First-principles data

GGA-PBEsol predicts that the (110) surface of Ti3NbFe2 (P4/mmm) (6.2 Å film) has a surface energy of 2.45 J/m2.